First-principles data

PBE0@PBE gives Y2CdSe4 in P-6m2 a calculated band gap of 2.58 eV.